Simulation summary

| Formula | Space group | Functional | Shear modulus μ [GPa] | Elastic modulus [GPa] |
|---|---|---|---|---|
| Sc$_{6}$Ru$_{5}$Ag | P$\bar{3}$m1, no. 164 | r2SCAN | 57 | 151 |